First-principles data

tetragonal SnO, vacancy-nitrogen pair (V$_\text{O}$–N$_\text{O}$), charge +1, C1 symmetry, local vibrational mode: the only one by RPBE at r2SCAN's lattice (remark: its lab check passed, but had no case like this) → harmonic wavenumber 581 cm-1
a-GaZnO (Ga:Zn = 5:1), Ga atom (bonded to 4 O at 1.85 to 1.90 Å), defect-free, quenched sample 3 by LAK on r2SCAN geometries (remark: such values missed their lab check; a learned potential made the glass) → quadrupole coupling C_Q of ⁷¹Ga 19.5 MHz
Si$_{0.5}$Ge$_{0.5}$(100) surface with OH on the dimer Si and H on the dimer Ge, in a zigzag pattern along each row, band of the O-H stretch of hydrogen-bonded OH bonded to Si (2 modes per cell) at the reacting site after the step O-H* + MoO2Cl2 → O-MoO2Cl* + HCl, 1.2 nm² cell by r2SCAN+rVV10 (remark: one random arrangement of the alloy; the product may have lower forms; rough for a hydrogen-bonded group) → anharmonic wavenumber (Morse estimate) 3478 cm-1
second transition state for Ga–N bond cleavage in Ga(NH$_2$)$_2$(NH$_3$)-NHGa(NH$_2$)$_2$(NH$_3$) (GaN cluster model) by HF in aqueous solution, 3 further explicit waters, etchant at 1 mol/L, a path on which the metal first binds the new group; at this point: Ga-N breaks by B3LYP-D4/C-PCM → Ga-N distance (bond to the leaving group) 2.999 Å, magnitude of the imaginary frequency 89 cm-1